[r²SCANh] layered CrLiO2: band gap by r2SCANh = 4.41 eV, excess of the least direct gap over the band gap by r2SCANh = 0.01 eV